Simulation summary

Ba3ScHf2O9 in P-3m1 | r²SCAN+D3(BJ)-ATM+SOC | density of states within about 0.4 eV of the Fermi level 0.618 states/eV per atom
hexagonal yttrium disilicide, Cu incorporated on the Si sublattice, 1/16 substitution | r²SCAN+D3(BJ) | density of states within about 0.4 eV of the Fermi level 0.443 states/eV per atom
YbIn in Pm-3m, neutral interstitial Xe, supercell of 32 atoms | SG4 | density of states within about 0.4 eV of the Fermi level 0.474 states/eV per atom
Ca3IrIn3Ge2 in P31m, As incorporated on the Ge sublattice, 1/6 substitution | HSE06 | density of states within about 0.4 eV of the Fermi level 0.417 states/eV per atom
InPd2SbBi in C2/m | HSE06 | density of states within about 0.4 eV of the Fermi level 0.295 states/eV per atom
TaPt3Se8 in P-3m1, S incorporated on the Se sublattice (site 2 of 4), 1/24 substitution | rVV10 | density of states within about 0.4 eV of the Fermi level 0.329 states/eV per atom
Zr5Ga2Sb in Fmmm | r2SCAN | density of states within about 0.4 eV of the Fermi level 1.055 states/eV per atom
SrCuGe in P4/nmm, Ni incorporated on the Cu sublattice, 1/8 substitution | r²SCAN-L | density of states within about 0.4 eV of the Fermi level 0.560 states/eV per atom
Pt5PbSi in P4/mmm | HSE06 | density of states within about 0.4 eV of the Fermi level 0.144 states/eV per atom
TaPt2S3Se3 in P3m1, neutral S vacancy (site 2 of 3), supercell of 36 atoms | r²SCAN+rVV10 | density of states within about 0.4 eV of the Fermi level 0.323 states/eV per atom
CsTe2O6 in Fd-3m, neutral interstitial H, supercell of 36 atoms | PBEsol | density of states within about 0.4 eV of the Fermi level 0.086 states/eV per atom
Zr3AlC2 MAX phase in P6_3/mmc, Sc incorporated on the Zr sublattice (3-fold site), 16.7% Sc-doped | SCAN+rVV10 | density of states within about 0.4 eV of the Fermi level 0.344 states/eV per atom